Calculated properties

r²SCAN on r²SCAN+rVV10 geometries run on pristine Ir(111), surface Ir atom (bonded to 9 Ir, and to N of the adsorbate; 0.1 Å above the adsorbate-free surface's top heavy atom; one of 2 alike) beside intact adsorbed SiMe2(NMe2)2, coverage 0.98 per nm² finished: Ir Bader charge (ground state) = 0.07 e, Bader atomic charge q(Ir) in the core-hole final state, hole charge counted = -0.09 e